Calculated properties

Formula & Space group & Theory & Remark & Total magnetic moment per atom [μB per atom] \\
\hline
trigonal CrMn$_3$O$_8$ & P$\bar{3}$m1 & r²SCAN+rVV10 & - & 0.1 \\
orthorhombic Ga$_3$Ni$_5$Sr & Cmcm & DFT (r2SCAN) & - & 0.0 \\
cubic AuK$_6$O$_2$I & Fm$\bar{3}$m & r²SCAN+rVV10 & - & 0.0 \\
tetragonal Pt$_6$Ir$_2$B & I4/mmm & DFT (PBE) & - & 0.0 \\
monoclinic Y$_3$Ca$_2$K$_3$Se$_8$ & Pm & r²SCAN+rVV10 & - & 0.0 \\
Ca3Cu3ZnGa & Cmc21 & DFT (PBE) & - & 0.0 \\
Ag3SCl & R3 & r²SCAN+rVV10 & - & 0.0 \\
Rb2MnCl5 & Cmcm & r²SCAN+U & the magnetic order is undecided & 0.5 \\
KCuS & Pnma & DFT (r2SCAN) & - & 0.0 \\
ScF3 & Cmmm & r²SCAN+rVV10 & - & 0.0 \\
orthorhombic OsTiSi & Ima2 & DFT (r2SCAN) & - & 0.0 \\
hexagonal MnCrGeC & P6$_3$mc & DFT (PBE) & - & 0.3 \\